Relaxed structures from a DFT study of N on O's site next to N on O's site in MgO (Fm-3m)

They can include metastable forms and reference structures, such as a clean host or a free molecule. Learned potentials proposed many of the starting structures, and made any amorphous part.

A periodic cell (Mg80N2O78, charge +3, net moment 1 μB), relaxed in HSE06:
160
Lattice="4.2019 8.4039 -8.4039 8.4039 8.4039 4.2019 8.4039 -8.4039 4.2019" pbc="T T T"
O 8.406 4.205 -6.291
Mg 4.209 6.277 -6.318
O 6.306 6.296 -6.308
Mg 8.409 6.295 -6.297
Mg 6.308 8.362 -6.328
O 8.404 8.409 -6.284
O 8.415 2.109 -4.194
Mg 10.493 2.101 -4.221
Mg 4.204 4.192 -4.203
O 6.307 4.199 -4.199
Mg 8.403 4.199 -4.201
O 10.52 4.197 -4.192
O 4.195 6.261 -4.208
Mg 6.317 6.259 -4.202
O 8.422 6.282 -4.194
Mg 10.523 6.29 -4.201
O 6.309 8.328 -4.201
Mg 8.492 8.309 -4.199
O 10.527 8.394 -4.198
O 8.481 10.536 -4.2
Mg 10.559 10.486 -4.2
O 10.567 12.612 -4.201
Mg 12.599 2.089 -2.283
Mg 14.696 4.191 -2.28
Mg 6.299 0.041 -2.086
O 8.394 -0.005 -2.108
Mg 10.499 -0.008 -2.099
O 12.615 0.023 -2.085
O 2.102 2.1 -2.113
Mg 4.204 2.11 -2.108
O 6.297 2.111 -2.095
Mg 8.378 2.106 -2.114
O 10.532 2.107 -2.082
O 14.715 2.117 -2.058
O 4.197 4.199 -2.102
Mg 6.296 4.2 -2.102
O 8.396 4.2 -2.097
Mg 10.467 4.204 -2.124
O 12.627 4.209 -2.058
O 6.292 6.295 -2.094
Mg 8.392 6.294 -2.099
O 10.514 6.302 -2.083
Mg 12.608 6.345 -2.13
Mg 16.801 6.296 -2.088
Mg 6.3 8.361 -2.075
O 8.399 8.41 -2.116
Mg 10.516 8.414 -2.101
O 12.619 8.413 -2.103
Mg 14.709 8.444 -2.11
O 16.798 8.392 -2.084
Mg 8.442 10.503 -2.071
O 10.512 10.513 -2.104
Mg 12.615 10.514 -2.099
O 14.712 10.514 -2.102
Mg 16.806 10.511 -2.083
Mg 10.544 12.604 -2.088
O 12.617 12.603 -2.105
Mg 14.708 12.605 -2.094
O 16.746 4.19 -2.032
O 14.696 6.244 -2.035
Mg 2.124 2.083 -0.051
Mg 6.299 -2.091 0.028
O 8.385 -2.116 -0.019
Mg 10.482 -2.122 -0.008
Mg 12.586 -0.174 -0.002
O 2.104 0.005 0.001
Mg 4.205 0.003 0.004
O 6.296 -0.012 -0.007
Mg 8.384 -0.022 -0.006
O 10.499 -0.007 -0.007
Mg 15.027 1.804 0.002
N 12.504 1.995 0
O 4.198 2.108 0.008
Mg 6.296 2.102 -0.003
O 8.364 2.096 -0.003
Mg 10.335 2.08 -0.004
N 13.333 2.83 0.001
Mg 4.212 4.201 -0.025
O 6.283 4.206 0.016
Mg 8.364 4.218 -0.003
O 10.434 4.21 -0.002
Mg 17.028 4.212 0.003
Mg 12.313 4.526 -0.001
Mg 6.29 6.302 0.01
O 8.376 6.318 0
O 16.76 6.256 0.004
Mg 18.94 6.321 0.002
Mg 10.409 6.391 -0.001
O 12.64 6.384 0
Mg 14.717 6.527 0.002
Mg 8.386 8.417 0.002
O 10.493 8.423 -0.006
Mg 16.826 8.437 0.004
O 18.91 8.402 0.008
Mg 12.589 8.462 0
O 14.714 8.469 0.003
Mg 10.506 10.512 0.001
O 12.601 10.517 -0.002
Mg 14.706 10.531 0.001
O 16.744 4.19 2.035
O 14.693 6.245 2.037
Mg 6.3 -4.201 2.115
O 8.402 -4.198 2.093
Mg 10.505 -4.204 2.081
O 6.307 -2.099 2.108
Mg 8.404 -2.098 2.094
O 10.506 -2.099 2.089
Mg 12.601 -2.128 2.108
Mg 6.315 -0.004 2.099
O 8.41 0.001 2.093
Mg 10.501 -0.006 2.093
O 12.611 0.021 2.084
Mg 4.241 2.097 2.074
O 6.306 2.105 2.103
Mg 8.39 2.097 2.108
O 10.535 2.107 2.079
O 14.711 2.117 2.06
Mg 6.334 4.203 2.092
O 8.406 4.201 2.098
Mg 10.47 4.206 2.122
O 12.624 4.21 2.058
O 6.289 6.294 2.115
Mg 8.396 6.307 2.103
O 10.513 6.305 2.082
Mg 12.604 6.347 2.131
Mg 16.8 6.298 2.093
O 18.903 6.294 2.091
O 8.4 8.402 2.096
Mg 10.503 8.414 2.097
O 12.611 8.414 2.104
Mg 12.597 2.089 2.285
Mg 14.692 4.191 2.281
O 8.416 -6.297 4.167
Mg 8.393 -4.184 4.153
O 10.501 -4.208 4.165
O 8.42 -2.104 4.205
Mg 10.506 -2.09 4.172
O 12.589 -2.111 4.216
Mg 8.416 0 4.195
O 10.515 -0.005 4.206
Mg 12.602 -0.022 4.232
O 14.692 0.005 4.202
O 8.422 2.097 4.195
Mg 10.491 2.102 4.224
O 12.612 2.106 4.241
O 16.796 2.11 4.195
Mg 8.424 4.204 4.203
O 10.517 4.201 4.192
O 14.695 4.196 4.238
Mg 16.812 4.202 4.224
O 18.89 4.199 4.185
O 8.417 6.311 4.2
Mg 10.507 6.304 4.198
O 12.612 6.304 4.201
Mg 8.408 8.388 4.176
Mg 14.718 2.083 4.254
Mg 12.586 4.222 4.253
Mg 14.703 -0.006 6.31
O 14.707 2.095 6.313
Mg 16.811 2.1 6.293

A periodic cell (Mg80N2O78, charge +2, net moment 2 μB), relaxed in HSE06:
160
Lattice="4.2019 8.4039 -8.4039 8.4039 8.4039 4.2019 8.4039 -8.4039 4.2019" pbc="T T T"
O 8.401 4.202 -6.271
Mg 4.214 6.3 -6.311
O 6.315 6.294 -6.317
Mg 8.402 6.316 -6.281
Mg 6.301 8.39 -6.308
O 8.39 8.411 -6.298
Mg 8.384 10.512 -6.287
O 8.398 2.097 -4.2
Mg 10.497 2.086 -4.209
O 2.126 4.202 -4.19
Mg 4.212 4.202 -4.197
O 6.297 4.202 -4.203
Mg 8.38 4.202 -4.206
O 10.492 4.202 -4.217
O 4.205 6.3 -4.209
Mg 6.299 6.298 -4.199
O 8.398 6.308 -4.2
Mg 10.497 6.319 -4.209
O 6.297 8.393 -4.199
Mg 8.399 8.399 -4.196
O 10.496 8.421 -4.203
Mg 10.524 10.5 -4.197
O 8.355 10.556 -4.181
O 10.537 12.606 -4.196
Mg 12.608 12.606 -4.2
Mg 14.684 4.202 -2.254
Mg 10.416 4.202 -2.188
O 12.595 4.202 -2.184
Mg 6.317 0.029 -2.08
O 8.411 0.008 -2.099
Mg 10.506 -0.002 -2.107
O 12.611 -0.013 -2.119
O 2.106 2.097 -2.102
Mg 4.204 2.106 -2.103
O 6.298 2.105 -2.093
Mg 8.39 2.098 -2.104
O 10.495 2.11 -2.113
Mg 12.594 2.06 -2.136
O 14.687 2.149 -2.059
O 4.206 4.202 -2.099
Mg 6.291 4.202 -2.105
O 8.377 4.202 -2.112
O 6.298 6.3 -2.093
Mg 8.39 6.307 -2.104
O 10.495 6.295 -2.113
Mg 12.594 6.344 -2.136
O 14.687 6.256 -2.059
Mg 16.788 6.296 -2.085
Mg 6.317 8.375 -2.08
O 8.411 8.397 -2.099
Mg 10.506 8.407 -2.107
O 12.611 8.418 -2.119
Mg 14.705 8.418 -2.106
O 16.794 8.397 -2.096
Mg 8.435 10.468 -2.084
O 10.516 10.505 -2.105
Mg 12.618 10.508 -2.11
O 14.719 10.514 -2.115
Mg 16.806 10.492 -2.079
Mg 10.55 12.606 -2.078
O 12.626 12.606 -2.113
Mg 14.702 12.606 -2.086
O 16.745 4.202 -2.037
Mg 12.305 4.202 -0.302
Mg 6.313 -2.06 0.036
O 8.412 -2.109 0.013
Mg 10.517 -2.097 0.004
O 2.113 -0.006 -0.004
Mg 4.202 0.015 0.006
O 6.296 0.014 0.019
Mg 8.401 0.003 0.007
O 10.496 -0.007 -0.001
Mg 12.59 -0.028 -0.02
Mg 14.668 2.013 0.037
Mg 2.101 2.089 -0.021
O 4.188 2.11 0.015
Mg 6.289 2.104 0.01
O 8.391 2.101 0.005
Mg 10.472 2.064 -0.016
O 12.561 2.063 -0.048
Mg 4.205 4.202 -0.014
O 6.281 4.202 0.013
Mg 8.357 4.202 -0.022
O 10.421 4.202 -0.016
Mg 16.958 4.202 0.029
Mg 6.289 6.3 0.01
O 8.391 6.304 0.005
Mg 10.472 6.341 -0.016
O 12.561 6.342 -0.048
O 16.759 6.252 0.021
Mg 18.928 6.308 0.005
Mg 14.668 6.391 0.037
Mg 8.401 8.402 0.007
O 10.496 8.412 -0.001
Mg 12.59 8.433 -0.02
O 14.701 8.416 0.003
Mg 16.803 8.41 0.006
O 18.9 8.387 -0.001
Mg 10.517 10.502 0.004
O 12.609 10.509 -0.007
Mg 14.703 10.51 0.003
N 14.112 4.202 0.595
N 13.198 4.202 1.507
Mg 6.316 -4.202 2.137
O 8.415 -4.202 2.117
Mg 10.527 -4.202 2.106
O 6.298 -2.087 2.11
Mg 8.41 -2.085 2.109
O 10.509 -2.096 2.1
Mg 12.608 -2.106 2.099
Mg 6.296 0.016 2.111
O 8.411 0.017 2.103
Mg 10.508 -0.005 2.096
O 12.61 -0.011 2.099
Mg 12.643 2.013 2.065
O 6.283 2.113 2.117
Mg 8.383 2.096 2.097
O 14.75 2.063 2.15
O 10.552 2.153 2.081
Mg 6.299 4.202 2.1
O 8.37 4.202 2.096
Mg 10.353 4.202 2.073
O 16.889 4.202 2.118
O 6.283 6.292 2.117
Mg 8.383 6.308 2.097
O 10.552 6.252 2.081
O 14.75 6.342 2.15
Mg 16.839 6.341 2.118
O 18.92 6.304 2.097
Mg 12.643 6.391 2.065
O 8.411 8.387 2.103
Mg 10.508 8.41 2.096
O 12.61 8.416 2.099
Mg 15.005 4.202 2.404
O 10.566 4.202 4.139
O 8.407 -6.316 4.194
Mg 8.389 -4.202 4.167
O 10.506 -4.201 4.171
O 8.407 -2.087 4.194
Mg 10.505 -2.088 4.181
O 12.592 -2.11 4.217
Mg 8.409 0.016 4.193
O 10.517 0.007 4.198
Mg 12.606 -0.014 4.208
O 14.699 -0.013 4.221
O 8.422 2.113 4.187
Mg 10.523 2.109 4.187
O 12.624 2.149 4.161
Mg 14.717 2.06 4.238
O 16.816 2.11 4.215
O 8.422 6.292 4.187
Mg 10.523 6.296 4.187
O 12.624 6.256 4.161
Mg 8.409 8.389 4.193
O 14.716 4.202 4.286
Mg 16.895 4.202 4.29
Mg 12.627 4.202 4.356
Mg 14.699 -0.015 6.313
O 14.702 2.088 6.311
Mg 16.813 2.086 6.311

A periodic cell (Mg80N2O78, charge -1, net moment 1 μB), relaxed in HSE06:
160
Lattice="4.2019 8.4039 -8.4039 8.4039 8.4039 4.2019 8.4039 -8.4039 4.2019" pbc="T T T"
O 8.412 4.194 -6.296
Mg 4.218 6.32 -6.319
Mg 8.402 6.301 -6.296
Mg 6.286 8.388 -6.318
O 8.425 8.401 -6.281
Mg 8.395 10.497 -6.306
O 6.335 6.27 -6.244
Mg 12.582 0.024 -4.202
O 8.395 2.108 -4.199
Mg 10.494 2.111 -4.201
O 12.57 2.135 -4.202
Mg 4.201 4.202 -4.202
O 6.303 4.192 -4.187
Mg 8.4 4.204 -4.198
O 10.498 4.21 -4.198
Mg 12.6 4.203 -4.201
O 4.198 6.302 -4.193
Mg 6.304 6.3 -4.197
O 8.413 6.302 -4.186
Mg 10.503 6.304 -4.198
O 12.606 6.304 -4.2
O 6.304 8.406 -4.193
Mg 8.403 8.404 -4.203
O 10.511 8.406 -4.195
Mg 12.605 8.407 -4.201
O 8.408 10.509 -4.2
Mg 10.51 10.512 -4.203
O 10.509 12.611 -4.203
Mg 6.3 -0.001 -2.099
O 8.396 0.003 -2.097
Mg 10.504 0.003 -2.096
O 2.096 2.123 -2.121
Mg 4.19 2.089 -2.096
O 6.3 2.099 -2.097
Mg 8.399 2.101 -2.097
O 10.492 2.109 -2.095
Mg 12.603 2.1 -2.095
O 14.704 2.123 -2.081
O 4.2 4.201 -2.099
Mg 6.298 4.198 -2.097
O 8.4 4.202 -2.097
Mg 10.503 4.201 -2.099
O 12.604 4.207 -2.099
Mg 14.707 4.2 -2.101
O 6.301 6.302 -2.099
Mg 8.404 6.303 -2.097
O 10.508 6.304 -2.1
Mg 12.608 6.303 -2.1
O 14.71 6.304 -2.105
Mg 6.302 8.405 -2.105
O 8.405 8.406 -2.103
Mg 10.506 8.407 -2.1
O 12.609 8.405 -2.102
Mg 14.708 8.405 -2.102
Mg 8.407 10.51 -2.105
O 10.506 10.507 -2.103
Mg 12.607 10.509 -2.1
O 14.71 10.5 -2.099
Mg 10.516 12.618 -2.106
O 12.609 12.585 -2.081
Mg 14.708 12.607 -2.095
O 12.571 0.033 -2.043
O 10.503 -4.197 -0.002
Mg 6.304 -2.106 0.001
O 8.398 -2.101 0.004
Mg 10.505 -2.099 -0.003
N 2.069 -0.031 0
Mg 4.182 -0.032 0.002
O 6.301 -0.005 0.003
Mg 8.398 0 0.002
O 10.491 0.003 0.013
Mg 12.601 0.004 0.003
Mg 2.069 2.082 0.001
O 4.197 2.097 0.001
Mg 6.295 2.096 0.003
O 8.398 2.096 -0.001
Mg 10.502 2.101 0
O 12.603 2.11 0.011
Mg 14.707 2.101 -0.003
Mg 4.196 4.195 0.001
O 6.298 4.199 -0.003
Mg 8.403 4.202 0.003
O 10.506 4.194 -0.011
Mg 12.608 4.203 -0.001
O 14.712 4.208 0.001
Mg 16.815 4.208 -0.003
Mg 6.303 6.303 0
O 8.401 6.301 -0.009
Mg 10.508 6.3 -0.003
O 12.619 6.301 -0.013
Mg 14.711 6.304 -0.002
O 16.809 6.309 -0.004
Mg 18.927 6.336 -0.002
Mg 8.402 8.407 -0.005
O 10.507 8.406 -0.009
Mg 12.605 8.403 0.003
O 14.711 8.405 -0.005
Mg 16.806 8.41 -0.001
O 18.873 8.44 -0.001
Mg 10.504 10.505 0
O 12.606 10.501 0.002
Mg 14.703 10.505 0.004
O 10.538 6.27 2.043
O 8.37 8.437 2.041
Mg 6.302 -4.202 2.101
O 8.4 -4.196 2.098
Mg 10.502 -4.205 2.1
O 6.307 -2.103 2.108
Mg 8.401 -2.102 2.101
O 10.5 -2.101 2.102
Mg 12.603 -2.103 2.099
Mg 6.299 0 2.104
O 8.4 0 2.105
Mg 10.501 0.001 2.1
O 12.601 0 2.1
O 6.301 2.101 2.102
Mg 8.402 2.104 2.1
O 10.505 2.097 2.099
Mg 12.607 2.103 2.098
O 14.709 2.102 2.097
O 4.202 4.203 2.099
Mg 6.311 4.211 2.103
O 8.406 4.181 2.081
Mg 10.507 4.204 2.095
O 12.617 4.194 2.095
Mg 14.71 4.202 2.097
O 16.81 4.205 2.096
O 6.28 6.307 2.078
Mg 8.42 6.32 2.116
Mg 12.606 6.301 2.095
O 14.713 6.301 2.097
Mg 16.81 6.305 2.099
O 18.886 6.308 2.12
Mg 10.488 8.388 2.117
O 12.627 8.399 2.082
O 10.5 -4.201 4.202
Mg 10.504 -2.103 4.201
O 12.599 -2.102 4.195
O 10.504 -0.001 4.2
Mg 12.606 -0.001 4.198
O 14.697 0.002 4.186
O 8.408 2.101 4.202
Mg 10.51 2.101 4.201
O 12.612 2.094 4.198
Mg 14.71 2.1 4.198
O 16.806 2.111 4.187
Mg 8.435 4.222 4.201
O 10.54 4.169 4.202
Mg 12.616 4.193 4.201
O 14.715 4.196 4.199
Mg 16.81 4.203 4.198
N 8.435 6.335 4.201
Mg 10.528 6.28 4.202
O 12.64 6.268 4.203
Mg 12.609 -2.1 6.3
O 12.601 0.003 6.296
Mg 14.708 0.003 6.295
Mg 12.606 2.102 6.302
O 14.698 2.11 6.296
Mg 16.805 2.1 6.296

A periodic cell (Mg80N2O78, charge +3, net moment 1 μB), relaxed in DD-r2SCAN (33.3% exact exchange):
160
Lattice="4.1658 8.3316 -8.3316 8.3316 8.3316 4.1658 8.3316 -8.3316 4.1658" pbc="T T T"
Mg 4.172 6.223 -6.263
O 6.251 6.241 -6.254
Mg 6.253 8.288 -6.274
O 8.332 4.168 -6.237
Mg 8.335 6.24 -6.243
O 8.331 8.335 -6.23
O 8.341 2.09 -4.158
Mg 10.402 2.082 -4.185
Mg 4.167 4.155 -4.166
O 6.251 4.162 -4.163
Mg 8.33 4.162 -4.165
O 10.428 4.16 -4.156
O 4.157 6.206 -4.171
Mg 6.262 6.203 -4.165
O 8.348 6.227 -4.158
Mg 10.431 6.235 -4.165
Mg 8.418 8.237 -4.163
O 6.253 8.254 -4.165
O 10.436 8.321 -4.162
O 8.409 10.443 -4.164
Mg 10.468 10.396 -4.163
O 10.475 12.503 -4.165
Mg 12.489 2.07 -2.262
Mg 14.569 4.154 -2.26
Mg 6.243 0.039 -2.068
O 8.321 -0.006 -2.089
Mg 10.408 -0.009 -2.081
O 12.505 0.022 -2.066
O 2.083 2.081 -2.094
Mg 4.167 2.091 -2.089
O 6.242 2.092 -2.077
Mg 8.306 2.087 -2.095
O 10.441 2.088 -2.063
O 4.159 4.162 -2.084
Mg 6.241 4.163 -2.083
O 8.322 4.163 -2.079
Mg 10.375 4.167 -2.107
O 6.236 6.24 -2.076
Mg 8.319 6.239 -2.081
O 10.422 6.247 -2.064
Mg 16.656 6.242 -2.071
Mg 12.497 6.29 -2.112
Mg 6.246 8.288 -2.056
O 8.326 8.337 -2.098
Mg 10.425 8.341 -2.083
O 12.509 8.34 -2.085
O 16.653 8.319 -2.066
Mg 14.581 8.37 -2.091
Mg 8.369 10.411 -2.053
O 10.421 10.422 -2.085
Mg 12.505 10.422 -2.081
O 14.584 10.423 -2.083
Mg 16.661 10.419 -2.065
Mg 10.452 12.495 -2.07
O 12.507 12.494 -2.087
Mg 14.581 12.495 -2.076
O 14.588 2.096 -2.041
O 12.515 4.174 -2.041
O 16.602 4.153 -2.015
O 14.569 6.191 -2.018
Mg 6.244 -2.074 0.028
O 8.313 -2.097 -0.018
Mg 10.392 -2.104 -0.007
Mg 12.477 -0.173 -0.002
O 2.084 0.004 0.001
Mg 4.167 0.002 0.004
O 6.24 -0.012 -0.006
Mg 8.311 -0.022 -0.005
O 10.411 -0.005 -0.007
Mg 14.899 1.784 0.001
N 12.409 1.99 0
Mg 2.104 2.064 -0.049
O 4.161 2.089 0.008
Mg 6.24 2.083 -0.003
O 8.29 2.077 -0.003
Mg 10.245 2.062 -0.003
N 13.23 2.817 0.001
Mg 4.174 4.164 -0.024
O 6.228 4.169 0.016
Mg 8.289 4.18 -0.002
O 10.341 4.172 -0.001
Mg 16.88 4.174 0.003
Mg 12.202 4.489 -0.001
Mg 6.235 6.247 0.01
O 16.615 6.202 0.004
O 8.303 6.263 0
Mg 10.319 6.335 -0.001
O 12.529 6.33 0
Mg 18.776 6.265 0.002
Mg 14.588 6.47 0.002
Mg 8.313 8.344 0.002
O 10.401 8.35 -0.005
O 18.747 8.329 0.009
Mg 12.48 8.389 0.001
O 14.587 8.395 0.003
Mg 16.68 8.363 0.004
Mg 10.415 10.421 0.001
O 12.492 10.426 -0.002
Mg 14.579 10.439 0.001
O 14.584 2.096 2.043
O 12.512 4.175 2.042
O 16.6 4.153 2.018
O 14.566 6.191 2.021
Mg 6.245 -4.166 2.097
O 8.329 -4.163 2.075
Mg 10.413 -4.169 2.063
O 6.252 -2.082 2.09
Mg 8.331 -2.081 2.076
O 10.415 -2.081 2.072
Mg 12.492 -2.11 2.09
Mg 6.259 -0.005 2.081
O 8.337 0.001 2.075
Mg 10.41 -0.007 2.076
O 12.502 0.02 2.066
Mg 4.204 2.078 2.056
O 6.251 2.086 2.085
Mg 8.317 2.079 2.09
O 10.443 2.088 2.061
Mg 6.278 4.166 2.074
O 8.332 4.164 2.08
Mg 10.378 4.169 2.105
O 6.233 6.239 2.097
O 10.421 6.249 2.064
Mg 16.655 6.244 2.076
O 18.739 6.239 2.073
Mg 8.322 6.252 2.085
Mg 12.493 6.292 2.114
O 8.327 8.329 2.078
Mg 10.411 8.341 2.079
O 12.501 8.341 2.086
Mg 12.487 2.07 2.265
Mg 14.565 4.154 2.26
O 8.342 -6.244 4.131
O 10.409 -4.172 4.13
Mg 8.319 -4.149 4.118
Mg 10.414 -2.073 4.137
O 18.727 4.162 4.15
Mg 8.335 8.315 4.141
O 8.347 -2.087 4.169
O 12.48 -2.094 4.18
Mg 8.342 -0.001 4.159
O 10.424 -0.006 4.17
Mg 12.492 -0.022 4.195
O 14.565 0.003 4.167
O 8.348 2.078 4.159
Mg 10.4 2.083 4.188
O 12.502 2.087 4.204
Mg 14.591 2.065 4.216
O 16.651 2.091 4.159
Mg 8.351 4.167 4.168
O 10.425 4.164 4.157
Mg 12.477 4.185 4.216
O 14.568 4.159 4.202
Mg 16.666 4.165 4.188
Mg 10.415 6.249 4.162
O 12.503 6.249 4.165
O 8.343 6.255 4.164
Mg 16.665 2.081 6.239
Mg 14.575 -0.006 6.255
O 14.579 2.076 6.258

A periodic cell (Mg80N2O78, charge +2, net moment 2 μB), relaxed in DD-r2SCAN (33.3% exact exchange):
160
Lattice="4.1658 8.3316 -8.3316 8.3316 8.3316 4.1658 8.3316 -8.3316 4.1658" pbc="T T T"
Mg 4.178 6.245 -6.257
O 6.261 6.24 -6.263
Mg 6.247 8.318 -6.253
O 8.329 4.166 -6.218
Mg 8.331 6.261 -6.228
O 8.318 8.338 -6.244
Mg 8.313 10.421 -6.233
O 8.326 2.079 -4.164
Mg 10.407 2.068 -4.172
O 2.108 4.166 -4.154
Mg 4.177 4.166 -4.161
O 6.243 4.166 -4.167
Mg 8.309 4.166 -4.17
O 10.402 4.166 -4.18
O 4.17 6.245 -4.173
Mg 6.245 6.243 -4.163
O 8.326 6.253 -4.164
Mg 10.407 6.263 -4.172
O 6.243 8.32 -4.163
Mg 8.327 8.326 -4.16
O 10.406 8.348 -4.166
Mg 10.433 10.41 -4.161
O 10.446 12.497 -4.16
O 8.284 10.464 -4.145
Mg 10.327 4.166 -2.168
O 12.486 4.166 -2.166
Mg 14.557 4.166 -2.232
Mg 6.263 0.03 -2.062
O 8.339 0.008 -2.081
Mg 10.416 -0.002 -2.089
O 12.503 -0.013 -2.1
Mg 12.485 2.043 -2.118
O 2.087 2.079 -2.084
Mg 4.168 2.089 -2.084
O 6.244 2.087 -2.075
Mg 8.318 2.08 -2.086
O 10.405 2.091 -2.095
O 4.17 4.166 -2.081
Mg 6.237 4.166 -2.086
O 8.305 4.166 -2.093
O 6.244 6.245 -2.075
O 10.405 6.241 -2.095
Mg 16.645 6.243 -2.067
Mg 8.318 6.252 -2.086
Mg 12.485 6.289 -2.118
Mg 6.263 8.302 -2.062
O 8.339 8.324 -2.081
Mg 10.416 8.334 -2.089
O 12.503 8.345 -2.1
Mg 14.578 8.345 -2.087
O 16.65 8.325 -2.078
Mg 8.364 10.378 -2.066
O 10.426 10.414 -2.087
Mg 12.51 10.418 -2.091
O 14.592 10.423 -2.097
Mg 16.662 10.402 -2.062
Mg 10.46 12.497 -2.061
O 12.518 12.497 -2.095
Mg 14.576 12.497 -2.07
O 14.561 2.129 -2.041
O 16.601 4.166 -2.02
O 14.561 6.203 -2.041
Mg 12.199 4.166 -0.3
O 8.34 -2.091 0.013
Mg 10.427 -2.08 0.004
Mg 6.26 -2.043 0.036
O 2.095 -0.007 -0.004
Mg 4.167 0.014 0.006
O 6.242 0.013 0.018
Mg 8.329 0.002 0.007
O 10.406 -0.008 -0.001
Mg 12.482 -0.029 -0.02
Mg 10.381 2.046 -0.016
O 12.452 2.045 -0.048
Mg 14.542 1.994 0.037
Mg 2.082 2.071 -0.02
O 4.152 2.092 0.015
Mg 6.235 2.086 0.009
O 8.319 2.082 0.005
Mg 4.169 4.166 -0.012
O 6.227 4.166 0.013
Mg 8.284 4.166 -0.021
O 10.331 4.166 -0.016
Mg 16.811 4.166 0.029
Mg 6.235 6.245 0.009
O 8.319 6.249 0.005
O 16.615 6.199 0.021
Mg 10.381 6.286 -0.016
O 12.452 6.287 -0.048
Mg 14.542 6.337 0.037
Mg 18.765 6.253 0.005
Mg 8.329 8.329 0.007
O 10.406 8.34 -0.001
O 14.574 8.344 0.003
Mg 16.659 8.337 0.006
O 18.738 8.315 0
Mg 12.482 8.361 -0.02
Mg 10.427 10.412 0.004
O 12.501 10.418 -0.007
Mg 14.577 10.42 0.002
N 13.992 4.166 0.589
N 13.084 4.166 1.495
Mg 12.535 1.994 2.047
Mg 12.535 6.337 2.047
Mg 6.262 -4.166 2.119
O 8.342 -4.166 2.098
Mg 10.436 -4.166 2.088
O 6.245 -2.07 2.091
Mg 8.337 -2.068 2.091
O 10.419 -2.079 2.082
Mg 12.499 -2.089 2.082
Mg 6.242 0.015 2.093
O 8.339 0.016 2.084
Mg 10.417 -0.005 2.078
O 12.502 -0.012 2.081
O 14.625 2.045 2.132
O 6.229 2.094 2.099
Mg 8.312 2.078 2.079
O 10.461 2.132 2.063
Mg 6.244 4.166 2.082
O 8.298 4.166 2.078
Mg 10.266 4.166 2.055
O 16.745 4.166 2.1
O 6.229 6.237 2.099
O 10.461 6.199 2.063
O 18.758 6.249 2.079
Mg 8.312 6.253 2.079
O 14.625 6.287 2.132
Mg 16.695 6.286 2.1
O 8.339 8.315 2.084
Mg 10.417 8.337 2.078
O 12.502 8.344 2.081
Mg 14.878 4.166 2.384
Mg 8.317 -4.166 4.131
O 10.415 -4.166 4.136
Mg 10.414 -2.071 4.146
O 12.516 2.129 4.125
O 10.475 4.166 4.104
O 12.516 6.203 4.125
O 8.334 -6.262 4.158
O 8.334 -2.07 4.158
O 12.484 -2.092 4.181
Mg 8.337 0.015 4.157
O 10.426 0.007 4.162
Mg 12.498 -0.014 4.171
O 14.574 -0.013 4.184
Mg 14.592 2.043 4.202
O 8.35 2.094 4.151
Mg 10.432 2.089 4.151
O 16.671 2.091 4.178
Mg 8.335 4.166 4.168
O 14.59 4.166 4.25
O 8.35 6.237 4.151
Mg 10.432 6.243 4.151
Mg 8.337 8.317 4.157
Mg 12.519 4.166 4.316
Mg 16.749 4.166 4.252
Mg 14.574 -0.015 6.258
O 14.576 2.07 6.257
Mg 16.669 2.068 6.256
